* Ru3Al5 in I4mm: hybrid DFT (HSE06) theoretical band-gap energy 0.00 eV
* rhombohedral graphite (carbon): r²SCAN+rVV10 (remark: without LO-TO splitting) top zone-centre optical mode 1590 1/cm; vs lab value: C (diamond, Fd-3m): highest zone-centre phonon = 1331 cm⁻¹ (Raman)
* magnesium boron nitride in P4/mmm, uniaxial [110] strain of +1.2%: DFT (r2SCAN) lowest optical phonon frequency at Γ (imaginary shown as negative) 149.0 1/cm, κ_l,avg (300 K) 15.37 W/mK, in-plane (⊥ c) lattice thermal conductivity at 300 K 17.50 W/mK, lattice contribution to the c-axis thermal conductivity at 300 K 11.12 W/mK, average lattice thermal conductivity of the isotopically pure crystal at 300 K 15.78 W/mK
* Cd2 Hg1 Mg1 S4 in Pm, uniaxial [001] strain of +2.4%: MS-PBEl volume 25.6 Å^3/atom